Calculations on a 4-atom Ni cluster on graphene (lowest form found, unreacted with the surface) with r2SCAN+rVV10 (remark: this method missed its lab check) yield an energy gain per atom on clustering of isolated adatoms (positive if clustering is favourable) of 1.28 eV, a reaction energy for cluster(N) → cluster(N−1) + isolated adatom, all adsorbed of 1.94 eV, a per-atom energy with the bulk metal as zero of 2.38 eV, a mean adsorption energy per atom relative to free atoms (positive = exothermic) of 2.47 eV and an E_frag (2 + 2 atoms, fragments adsorbed) of 2.40 eV.
Calculations on Ti_3 on monolayer h-BN (most favorable adsorption geometry found, cluster unreacted with the surface) with rev-vdW-DF2 (remark: the same calculation in r2SCAN+rVV10 missed its lab check; a cluster changed between flat and heaped in this method) yield an energy gain per atom on clustering of isolated adatoms (positive if clustering is favourable) of 1.94 eV, a reaction energy for cluster(N) → cluster(N−1) + isolated adatom, all adsorbed of 3.45 eV, a per-atom energy with the bulk metal as zero of 2.52 eV and a mean adsorption energy per atom relative to free atoms (positive = exothermic) of 2.86 eV.
With GGA-PBEsol, we obtain for Pd cluster with 6 atoms on Mo(110) (most favorable adsorption geometry found, cluster unreacted with the surface) (remark: the same calculation in r2SCAN+rVV10 missed its lab check) an energy gain per atom on clustering of isolated adatoms (positive if clustering is favourable) of 0.17 eV, a reaction energy for cluster(N) → cluster(N−1) + isolated adatom, all adsorbed of 0.23 eV, a per-atom energy with the bulk metal as zero of -0.55 eV, a mean adsorption energy per atom relative to free atoms (positive = exothermic) of 4.99 eV, an E_frag (4 + 2 atoms, fragments adsorbed) of 0.34 eV and an E_frag (3 + 3 atoms, fragments adsorbed) of 0.35 eV.
Calculations on Pt_5 on clean tetragonal W2N(001) (β-Mo2N structure) (most favorable adsorption geometry found, cluster unreacted with the surface) with r2SCAN+rVV10 (remark: this method missed its lab check; rests on an intact structure that is metastable against reacting with the surface; the program warned about an electronic state; the slab's magnetism may be an artefact; the surface is metastable, as it has a lower form) yield an energy gain per atom on clustering of isolated adatoms (positive if clustering is favourable) of -0.03 eV, a reaction energy for cluster(N) → cluster(N−1) + isolated adatom, all adsorbed of 0.49 eV, a per-atom energy with the bulk metal as zero of -0.45 eV, a mean adsorption energy per atom relative to free atoms (positive = exothermic) of 6.56 eV and an E_frag (3 + 2 atoms, fragments adsorbed) of 2.03 eV.
With GGA-PBEsol, we obtain for a 5-atom Cu cluster on α-cristobalite SiO2(101) at 4.9 Cl nm⁻² (most favorable adsorption geometry found, cluster unreacted with the surface) (remark: the same calculation in r2SCAN+rVV10 missed its lab check) an energy gain per atom on clustering of isolated adatoms (positive if clustering is favourable) of 1.99 eV, a per-atom energy with the bulk metal as zero of 1.92 eV and a mean adsorption energy per atom relative to free atoms (positive = exothermic) of 2.16 eV.
Calculations on a 3-atom platinum nucleus on the clean AlN(10-10) surface (most favorable adsorption geometry found, cluster unreacted with the surface) with rev-vdW-DF2 (remark: the same calculation in r2SCAN+rVV10 missed its lab check) yield an energy gain per atom on clustering of isolated adatoms (positive if clustering is favourable) of 0.47 eV, a reaction energy for cluster(N) → cluster(N−1) + isolated adatom, all adsorbed of 1.01 eV and a per-atom energy with the bulk metal as zero of 1.22 eV.
With RPBE, we obtain for a 5-atom Fe cluster on bare TiN(100) (lowest form found, unreacted with the surface) (remark: the same calculation in r2SCAN+rVV10 missed its lab check; its magnetic state differs between methods) an energy gain per atom on clustering of isolated adatoms (positive if clustering is favourable) of 1.11 eV, a reaction energy for cluster(N) → cluster(N−1) + isolated adatom, all adsorbed of 1.76 eV, a per-atom energy with the bulk metal as zero of 1.31 eV, a mean adsorption energy per atom relative to free atoms (positive = exothermic) of 2.97 eV and an E_frag (3 + 2 atoms, fragments adsorbed) of 2.36 eV.
With rev-vdW-DF2, we obtain for monolayer MoS2 with an adsorbed Ti_6 cluster (most favorable adsorption geometry found, cluster unreacted with the surface) (remark: the same calculation in r2SCAN+rVV10 missed its lab check; rests on an intact structure that is metastable against reacting with the surface) an energy gain per atom on clustering of isolated adatoms (positive if clustering is favourable) of 1.36 eV, a reaction energy for cluster(N) → cluster(N−1) + isolated adatom, all adsorbed of 1.45 eV, a per-atom energy with the bulk metal as zero of 1.31 eV, a mean adsorption energy per atom relative to free atoms (positive = exothermic) of 4.08 eV, an E_frag (4 + 2 atoms, fragments adsorbed) of 1.95 eV and an E_frag (3 + 3 atoms, fragments adsorbed) of -0.10 eV.
With GGA-PBEsol, we obtain for monolayer MoTe2 with an adsorbed Cu_4 cluster (most favorable adsorption geometry found, cluster unreacted with the surface) (remark: the same calculation in r2SCAN+rVV10 missed its lab check) an energy gain per atom on clustering of isolated adatoms (positive if clustering is favourable) of 0.66 eV, a reaction energy for cluster(N) → cluster(N−1) + isolated adatom, all adsorbed of 1.07 eV, a per-atom energy with the bulk metal as zero of 1.67 eV, a mean adsorption energy per atom relative to free atoms (positive = exothermic) of 2.41 eV and an E_frag (2 + 2 atoms, fragments adsorbed) of 1.24 eV.
With r2SCAN+rVV10, we obtain for a 6-atom Au cluster on Ru(0001), with a full layer of H in fcc hollows (most favorable adsorption geometry found, cluster unreacted with the surface) (remark: this method missed its lab check; a larger cell may hold a lower, longer shape; rests on an intact structure that is metastable against reacting with the surface) an energy gain per atom on clustering of isolated adatoms (positive if clustering is favourable) of 0.69 eV, a reaction energy for cluster(N) → cluster(N−1) + isolated adatom, all adsorbed of 0.86 eV, a per-atom energy with the bulk metal as zero of 0.90 eV, a mean adsorption energy per atom relative to free atoms (positive = exothermic) of 2.92 eV, an E_frag (4 + 2 atoms, fragments adsorbed) of 1.31 eV and an E_frag (3 + 3 atoms, fragments adsorbed) of 0.84 eV.
With GGA-PBEsol, we obtain for a 3-atom aluminum cluster on the bare (001) face of β-Mo2N (most favorable adsorption geometry found, cluster unreacted with the surface) (remark: the same calculation in r2SCAN+rVV10 missed its lab check) an energy gain per atom on clustering of isolated adatoms (positive if clustering is favourable) of 0.15 eV, a reaction energy for cluster(N) → cluster(N−1) + isolated adatom, all adsorbed of 0.45 eV, a per-atom energy with the bulk metal as zero of -0.50 eV and a mean adsorption energy per atom relative to free atoms (positive = exothermic) of 4.31 eV.
Calculations on a 2-atom Mg cluster on bare cubic TaN(100), distorted (lowest form found, unreacted with the surface) with GGA-PBEsol (remark: the same calculation in r2SCAN+rVV10 missed its lab check; a soft, vacancy-free slab, unlike the real crystal) yield an energy gain per atom on clustering of isolated adatoms (positive if clustering is favourable) of 0.28 eV, a reaction energy for cluster(N) → cluster(N−1) + isolated adatom, all adsorbed of 0.55 eV, a per-atom energy with the bulk metal as zero of 0.20 eV and a mean adsorption energy per atom relative to free atoms (positive = exothermic) of 1.51 eV.